Computed values

Compound & Symmetry & Case & Functional & Remark & E$_f$ [eV] \\
\hline
Pb4SSe3 & Imm2 & neutral S vacancy, 32-atom cell, from the pure elements & SevenNet-l3i5 (machine-learned potential) & - & 1.87 \\
ordered Hf$_{0.5}$Ti$_{3.5}$CN & Pmm2, orthorhombic & neutral vacancy on the Ti sublattice (site 2 of 5), relative to the pure elements, supercell of 36 atoms & DFT (PBEsol) & - & 4.26 \\
TaTi$_2$C$_2$Si & P-3m1, trigonal & neutral Si on the C site (next to 3 Ta and 3 Ti), relative to the pure elements, supercell of 48 atoms & DFT (r2SCAN) & - & 4.20 \\
YSc$_4$AlN$_6$ & P2/m, monoclinic & neutral Al on the Sc site (site 2 of 2), relative to the pure elements, supercell of 24 atoms & MACE-MPA-0+D3(BJ) (machine-learned potential) & - & 2.08 \\
YFeGe$_2$ & R-3m, rhombohedral & neutral vacancy on the Y sublattice, relative to the pure elements, supercell of 32 atoms & DFT-LDA & not the ground state; doubtful: it includes the strain energy of another functional's geometry & 4.17 \\
SrCu$_4$As$_2$ & P4$_2$/mnm, tetragonal & neutral vacancy on the Cu sublattice, relative to the pure elements, supercell of 28 atoms & PET-OMat-S (machine-learned potential) & - & 0.47 \\
Zr2TaSe6 & - & neutral Ta vacancy in a sheet, 36-atom cell, from the pure elements & SevenNet-0 (machine-learned potential) & - & 2.97 \\
MgZr$_3$Ni$_8$ & Cm, monoclinic & neutral Mg on the Zr site (next to 1 Mg, 12 Ni and 3 Zr), relative to the pure elements, supercell of 36 atoms & r²SCAN+rVV10 & - & 0.83 \\
Cd5STe4 & I-4m2 & neutral Te interstitial, 30-atom cell, from the pure elements & DFT (r2SCAN) & - & 1.89 \\
PtAu2Cu3 & C2/m & neutral Pt-on-Au antisite (site 2 of 3), 36-atom cell, from the pure elements & DFT (r2SCAN) & - & -0.26 \\
Ba$_3$Se$_2$Po & P-3m1, trigonal & neutral Se on the Po site, relative to the pure elements, supercell of 24 atoms & r²SCAN+D4 & - & -1.00 \\
CdZn3O4 & P21 & neutral Cd vacancy, 32-atom cell, from the pure elements & r²SCAN+rVV10 & - & 4.80 \\
Hf$_2$NbPd$_9$ & P4/mmm, tetragonal & neutral vacancy on the Hf sublattice, relative to the pure elements, supercell of 24 atoms & PET-OMat-S (machine-learned potential) & - & 2.93 \\
LaBiRu$_2$O$_6$ & R3, rhombohedral & neutral vacancy on the Ru sublattice (site 2 of 2), relative to the pure elements, supercell of 30 atoms & hybrid DFT (HSE06) & doubtful: it includes the strain energy of another functional's geometry & 1.34 \\
CaZn$_2$ & P6$_3$/mmc, hexagonal & neutral vacancy on the Zn sublattice (6-fold site), 36-atom simulation cell, Zn-rich chemical potentials & hybrid DFT (HSE06) & doubtful: it includes the strain energy of another functional's geometry & 1.50 \\
Pd$_{12}$CuSn$_3$ & P4/mmm, tetragonal & neutral vacancy on the Pd sublattice (site 3 of 5), relative to the pure elements, supercell of 32 atoms & DFT (r2SCAN) & - & 1.01 \\
FeMn$_2$S$_4$ & Cm, monoclinic & neutral vacancy on the S sublattice (site 3 of 3), relative to the pure elements, supercell of 28 atoms & PET-OMat-S (machine-learned potential) & doubtful & 2.20 \\
WPdNi$_4$ & F-43m, cubic & neutral vacancy on the W sublattice, relative to the pure elements, supercell of 24 atoms & rVV10 & - & 2.60 \\
VPt$_4$Pd$_2$ & C2/m, monoclinic & neutral vanadium on the Pt site (next to 3 Pd, 8 Pt and 1 V), relative to the pure elements, supercell of 28 atoms & MACE-MPA-0 (machine-learned potential) & - & -1.10 \\
TaMo$_3$Se$_7$Te & Cm, monoclinic & neutral vacancy on the Mo sublattice (next to 6 Se), relative to the pure elements, supercell of 24 atoms & hybrid DFT (HSE06) & doubtful: it includes the strain energy of another functional's geometry & 4.43 \\
CaLa$_2$CSn & P4/mmm, tetragonal & neutral N at an interstitial site, relative to the pure elements, supercell of 30 atoms & MS-PBEl & doubtful: it includes the strain energy of another functional's geometry & -0.34 \\
ordered In$_{0.75}$Ga$_{0.125}$Al$_{0.125}$N & Cm, monoclinic & neutral vacancy on the In sublattice (site 4 of 6), relative to the pure elements, supercell of 32 atoms & hybrid DFT (HSE06) & doubtful: it includes the strain energy of another functional's geometry & 6.28 \\
AuZn & P2$_1$3, cubic & neutral H at an interstitial site, 32-atom simulation cell, Zn-rich chemical potentials & DFT (PBEsol) & - & 0.73 \\
ScInN2 & C2/c & neutral Sc-on-In antisite, 32-atom cell, from the pure elements & DFT (r2SCAN) & - & -4.56 \\